amorphous InGaZnO4 quenched at 3 K/ps, O atom (bonded to 1 In, 1 Ga and 1 Zn; 2.79 Å from the defect) at an O vacancy (charge +2; the missing O was bonded to 1 In, 1 Ga and 2 Zn; nearest metals Zn at 2.1 Å, Zn at 2.2 Å, Ga at 2.2 Å, In at 2.3 Å and Ga at 2.9 Å) by r²SCAN (remark: such values missed their lab check; a learned potential made the glass) -> quadrupole coupling C_Q of ¹⁷O 6.02 MHz, field-gradient asymmetry η 0.44